compound & symmetry & theory & result \\
\hline
tetragonal Rb2InH5 & P4/mmm, No. 123 & r2SCAN & C13 10.01 GPa; C33 53.55 GPa; C44 13.22 GPa; ν (Hill average) 0.224; polycrystalline longitudinal sound velocity 3.275 km/s; transverse sound velocity vt of the polycrystalline aggregate 1.954 km/s \\
tetragonal MnAl2B2 & P4/mbm, No. 127 & PBEsol & C13 102.5 GPa; C33 345.6 GPa; C44 108.2 GPa; maximum atom-resolved spin moment 0.388 Bohr magnetons; ν (Hill average) 0.233; polycrystalline longitudinal sound velocity 9.152 km/s \\